Calculated properties

InGaZnO₄ (amorphous, low density, 4.75 g/cm³), O atom (bonded to 2 In and 2 Ga; 3.17 Å from the defect) at an O vacancy holding one H (charge +1; as H on metal; the missing O was bonded to 1 In, 1 Ga and 1 Zn; nearest metals Zn at 1.8 Å, Ga at 2.2 Å, In at 2.2 Å, Ga at 3.2 Å and Zn at 3.7 Å) by r²SCAN (remark: such values missed their lab check; a learned potential made the glass) -> ¹⁷O quadrupole coupling C_Q (eQV_zz/h) 3.62 MHz, EFG asymmetry parameter η 0.16